DFT results

* HgV2O6 (C2/m): r²SCAN+U shear modulus of elasticity 22 GPa, Young modulus 54 GPa
* NbTi2O3 (P4/mmm, tetragonal): r2SCAN meta-GGA volume 11.6 A^3/atom
* Fe3Pt (Pm-3n), neutral Fe vacancy, Fe-rich: r2SCAN meta-GGA defect formation enthalpy ΔHf 1.72 eV
* NbGe2 (niobium digermanide) (Pnma, orthorhombic): r2SCAN meta-GGA mass per unit volume 7.75 g/cm3, cohesive energy 4.98 eV per atom, N(EF) 0.506 per eV per atom [experiment: NbGe2 (CrSi2 type, P6222): density = 8.2 g/cm³ (x-ray density)]
* Nb5C6 (Cmmm, orthorhombic): r2SCAN meta-GGA volume 12.0 A^3/atom
* SbO(SO4)F (P21/c), (103) surface: r²SCAN+rVV10 electron affinity at the semilocal level 5.92 eV, depth of the valence band maximum below the vacuum level in semilocal DFT 9.25 eV
* ordered Sc0.8In0.2N (I4/m, tetragonal), (310) surface plane: r2SCAN meta-GGA specific surface energy 1.24 J m-2
* Zn3Sc3N (Fd-3m, cubic): r2SCAN meta-GGA net spin moment 0.00 Bohr magnetons per atom
* Ta4RePt2 (P21/m), (10-1) surface: r2SCAN meta-GGA specific surface energy 2.46 J m-2
* WLiO3 (P2_1/c, monoclinic), (101) surface plane, against: TiO2: band alignment in G0W0 (on r²SCAN's bands) (remark: about 0.7 eV more on a face of like energy) ΔEc relative to rutile TiO2 (G₀W₀, lowest-energy surface) 0.86 eV
* Zr2Sc2CsN5 (Cmmm, orthorhombic): r2SCAN meta-GGA bulk modulus B 155 GPa
* BaK2O2 (R-3m, rhombohedral): r²SCAN+D4 formation energy per atom -1.76 eV per atom
* Si29S (I-4, tetragonal): r2SCAN meta-GGA mass per unit volume 2.33 g/cm3, cohesive energy 4.56 eV per atom, N(EF) 0.097 per eV per atom
* AuPd2Ti3BN2 (P3m1, trigonal): r2SCAN meta-GGA formation energy per atom -1.12 eV per atom
* Ca2Sb (I4/mmm, tetragonal): r2SCAN meta-GGA mass per unit volume 3.54 g/cm3, ΔE vs. competing phases -3 meV atom⁻¹, cohesive energy 3.30 eV per atom [experiment: Ca2Sb (I4mm): density = 3.65 g/cm³ (single crystal)]
* Au2Zr2HfN2 (R-3m, rhombohedral): r2SCAN meta-GGA theoretical band gap Eg 0.00 eV
* Rh2(SO4)3 (rhodium(III) sulfate) (R-3, rhombohedral): r2SCAN meta-GGA mass per unit volume 3.88 g/cm3, ΔE vs. competing phases -114 meV atom⁻¹, cohesive energy 4.36 eV per atom [experiment: density = 3.94 g/cm³]
* beta-selenium(IV) oxide (Pmc2_1, orthorhombic): r²SCAN+rVV10 shear modulus of elasticity 18 GPa, Young modulus 45 GPa
* Al2NiTe4 (R-3m, rhombohedral): r²SCAN+rVV10 energy of the lowest non-ferromagnetic order relative to the ferromagnetic state -76 meV per magnetic atom
* GaVO4 (gallium vanadate) (I-4, tetragonal), (100) surface plane, on: cation: r²SCAN+U (remark: with the H2O split) cation-site H2O adsorption energy -1.34 eV, adsorption energy difference (H2O minus NH3) at a metal or metalloid cation site 0.52 eV
* BaRhSi (P213): r2SCAN meta-GGA volume 24.4 A^3/atom
* CoSiTe (P2_1/c, monoclinic): r²SCAN+rVV10 formation energy per atom -0.18 eV per atom
* As2Te2S (R-3m, rhombohedral): G0W0 with spin-orbit coupling theoretical band gap Eg 0.74 eV
* IrMg2Si (P6_3/mmc, hexagonal): r2SCAN meta-GGA bulk modulus B 117 GPa
* Al2Ni8O11 (P-3m1, trigonal): r²SCAN+U formation energy per atom -1.70 eV per atom
* Pd3B (C2/m, monoclinic): r2SCAN meta-GGA shear modulus of elasticity 29 GPa, Young modulus 81 GPa
* Sc4Zr3O12 (scandium zirconate) (R-3, rhombohedral): HSE06 hybrid DFT volume 11.6 A^3/atom
* Ba4As2Te (Cc), (130) surface: r²SCAN+rVV10 (remark: may be polar) specific surface energy 0.66 J m-2
* Cu2Y2O5 (Pnma, orthorhombic): r²SCAN+U bulk modulus B 117 GPa
* L10 ZnPt, (101) surface plane, sites: 2: RPA, on RPBE's structures RPA adsorption energy of CO -1.17 eV
* Ni2CoTa (Pmmn, orthorhombic): r2SCAN meta-GGA formation energy per atom -0.26 eV per atom
* SnHgCs2S4 (C2/c, monoclinic): HSE06 hybrid DFT theoretical band gap Eg 2.33 eV